Q: What does r²SCAN+rVV10 give for K4YNp3S8 (space group R-3m)?
A: The electron band mass is 0.46 m0.

Q: What does r2SCAN give for Sm2DyYN4 (space group No. 10)?
A: The electron band mass is 0.17 m0.

Q: What does r2SCAN give for K2HgF6 (space group No. 164)?
A: The electron band mass is 4.20 m0.

Q: What does r²SCAN+rVV10 give for Cs2Ag2CaBr6 (space group No. 12)?
A: The electron band mass is 0.40 m0.

Q: What does r2SCAN give for SmGdO2Se (space group No. 156)?
A: The electron band mass is 0.78 m0.

Q: What does r2SCAN give for CuAl5Se8 (space group No. 5)?
A: The electron band mass is 0.28 m0.

Q: What does r²SCAN+rVV10 give for C10H4Ba2O9 (space group No. 15)?
A: The electron band mass is 2.40 m0.

Task: estimate the r2SCAN result for PdGaTeO6 (space group No. 15).
Answer: electron band mass 1.10 m0

Task: estimate the r²SCAN+rVV10 result for Rb2CoPd2S4 (space group No. 69).
Answer: electron band mass 1.20 m0

Task: estimate the r²SCAN+rVV10 result for MgScInCl6 (space group No. 163).
Answer: electron band mass 4.60 m0

Task: estimate the r2SCAN result for CaLaGa3OS6 (space group No. 4).
Answer: electron band mass 0.92 m0

Q: What does r2SCAN give for RbReF6 (space group No. 166)?
A: The electron band mass is 9.00 m0.